* NiAl [#221], vacancy-assisted zinc migration, substituting for Al, as a complex with a vacant Al site: r2SCAN meta-GGA net atomic charge of Zn from Bader analysis, lowest-energy state 0.08 e, magnetic moment of Zn in the lowest-energy state 0.0 Bohr magnetons, ground-state relaxation volume -7.0 Å^3, shortest Zn-Ni distance in the lowest-energy state 2.50 Å, shortest Zn-Al distance in the lowest-energy state 2.75 Å
* amorphous WO3 with 4.1 OH per nm² (a model of tungsten's native oxide), carrying the product of O-H* + Ru(EtCp)2 → O-Ru(EtCp)* + EtCpH, reaction Ru(EtCp)* + H2 → RuH* + EtCpH, 1.46 nm² supercell: rev-vdW-DF2//r2SCAN+rVV10 (remark: not checked against measurements; a structure isn't fully relaxed; one patch of a glass that a learned potential made; the reference surface relaxed to a lower form) ΔE_rxn (separated reactants → adsorbed products) 1.34 eV, product desorption energy 1.31 eV
* beta-Si3N4, Mn_Si, charge -2, spin 5/2, about Cs symmetry, nucleus: Mn with 4 N at 1.97 to 1.99 Å, part of the defect and with the most spin: r2SCAN on HSE06 geometries net spin within the atom's Voronoi cell 4.381 electrons
* amorphous Si2N2O with 1.7 NH2, 3.4 OH and 3.4 NH per nm², etch step (*NH)2(*O)Si(OH) + HF(g) → (*NH)2(*O)SiF + H2O(g) (HF replacing OH, with a neighbouring group of the surface as the proton's relay), at the Si that starts bonded to O at 1.62, O at 1.66, N at 1.70 and N at 1.73 Å, whose 1.62 Å bond breaks, 1.18 nm² cell: HSE06-D3(BJ)//r2SCAN+rVV10 (remark: one patch of a glass that a learned potential made; one site of one small amorphous model; the surface is metastable, as it has a lower form) computed pre-reaction bandgap of the thin slab with surface states 5.19 eV, HOMO level of the slab before the etch step (E_vac = 0) -6.25 eV, lowest unoccupied orbital energy of the initial slab on the absolute vacuum scale -1.06 eV
* amorphous InGaZnO4 of low density (5.24 g/cm³), O atom (neighbours Ga at 1.84 Å (which has 4 O), In at 2.11 Å (5 O), In at 2.12 Å (4 O); 2.98 Å from the defect) at an O vacancy (charge +2; the missing O was bonded to 2 In and 2 Zn; nearest metals Zn at 2.3 Å, In at 2.5 Å, Zn at 3.1 Å, Ga at 3.3 Å and In at 3.3 Å), 1 eV broadening, energy scale calibrated to ZnO's measured peak: LAK with a full core hole on r2SCAN geometries (remark: such values missed their lab check; a learned potential made the glass) leading-edge position of the O K-edge XAS at σ_abs = 0.25 Mb 531.65 eV, absorption-weighted mean photon energy ⟨E⟩ at the O K edge from 528 to 548 eV 538.04 eV, photon energy of the 1st of 3 absorption maxima at the oxygen K edge 533.0 eV, O K-edge XAS peak position (peak 2 of 3) 535.5 eV, oxygen K-edge NEXAFS peak position (3rd peak out of 3) 541.1 eV
* zinc- and niobium-codoped wurtzite GaN, with 4.17% and 2.08% of cation sites occupied, respectively, zero external stress, random alloy modelled by one Ga45Zn2NbN48 SQS, no domain walls: DFT-LDA (remark: not checked against measurements) stiffness tensor element c11 354 GPa, stiffness tensor element c12 138 GPa, stiffness tensor element c13 103 GPa, stiffness tensor element c33 389 GPa, stiffness tensor element c44 91 GPa
* SiCl3N(C(CH3)(NCH(CH3)2))(CH(CH3)2)* → iPr-amd* + SiCl3* on the Co/Si-terminated CoSi(100) surface, iPr-amd: N,N'-diisopropylacetamidinate: optB88-vdW//rev-vdW-DF2 (remark: the same calculation in rev-vdW-DF2 missed its lab check; only an estimate, as no saddle converged; further bonds break past the saddle) ETS − E(gas-phase reactant) -0.20 eV
* 4-atom Cu cluster adsorbed on Cl-passivated Si(100)-2×1, one Cl bonded to every dimer atom, adsorbed without reacting with the surface: HSE06+D3(BJ)//r2SCAN+rVV10 (remark: the same calculation in r2SCAN+rVV10 missed its lab check; an atom lies within the surface; rests on an intact structure that is metastable against reacting with the surface; the flat form isn't level) energy of the heaped or upright form less the flat-lying form -0.18 eV
* Te-doped tetragonal Hf0.5Zr0.5O2 (P42/nmc) with 3.12% of the cation sites substituted, fully relaxed Zr16Hf15TeO64 supercell, one special quasi-random structure: r2SCAN+rVV10 (remark: this method missed its lab check; functionals disagree widely) mean static relative permittivity at constant strain 62.1, lowest principal static dielectric constant at constant strain 18.5, intermediate principal component of the static permittivity tensor (clamped) 80.8, maximum principal value of the clamped static dielectric tensor (constant strain) 87.0
* atomic H adsorbed on Ir(111) precovered with 5.0 P per nm², 1.61 nm² cell: r2SCAN+rVV10//rev-vdW-DF2 (remark: the same calculation in rev-vdW-DF2 missed its lab check on clean surfaces) E_form (ref. H2(g)) -0.50 eV
* W [#223], slip on (001) with slip vector [100], glide plane in the 1.26 Å interlayer gap: r2SCAN meta-GGA (remark: not checked against measurements) unstable stacking fault energy γ_usf with relaxation only normal to the slip plane 3643 mJ/m², normalised shear displacement at the peak of the γ-line, out-of-plane relaxation only 0.5, ideal shear strength (atoms relaxed only normal to the slip plane) 29.97 GPa
* zincblende GaSb, Mg_Ga, best-case growth conditions for incorporation, μ_Mg = -0.82 eV and μ_Ga = -0.42 eV with the elemental standard states as zero: r2SCAN+rVV10 with HSE06 band edges (remark: an unsure finite-size correction; not checked against measurements) formation energy in the -1 charge state with the Fermi level at the valence band maximum 0.86 eV, midgap formation energy 0.42 eV
* the reaction CH2NH2* → CH2NH* + H* on Si-terminated TaSi2(10-12): r2SCAN+rVV10//rev-vdW-DF2 (remark: not checked against measurements; the surface itself rearranges) reaction energy for separately adsorbed reactants and products -0.07 eV
* gas-phase reaction Al(C2H5)F2 → AlHF2 + C2H4: rev-vdW-DF2//PBE0-D3(BJ) (remark: the same calculation in ωB97M-V missed its lab check on main-group barriers) ΔH‡(298 K), single step 145.9 kJ/mol
* the aqueous conversion of [WO2(OH)2(H2O)2] (distorted octahedral, singlet) to [WO2(OH)2] (tetrahedral, singlet), balanced by liquid water: r2SCAN-D4/SMD//B3LYP-D4 with no outer waters (remark: not checked against measurements) standard free energy change ΔG° at 25 °C 8.2 kJ/mol
* ferroelectric orthorhombic HfO2, Si_Hf: r2SCAN meta-GGA (remark: this charge state isn't settled) shortest Si–O bond length, q = +4 1.70 Å, Si displacement from the ideal lattice site, charge state +4 0.70 Å, shortest Si–O bond length, q = +2 1.73 Å, Si displacement from the ideal lattice site, charge state +2 0.38 Å, shortest Si–O bond length, q = +1 1.79 Å, Si displacement from the ideal lattice site, charge state +1 0.37 Å